Simulation summary

| Crystal | Case | Method | Shortest bond from adsorbate N to surface W [Å] |
|---|---|---|---|
| imidazole adsorbed on bare W(110) | undissociated, 0.88 molecules/nm² | vdW-DF2 | 2.18 |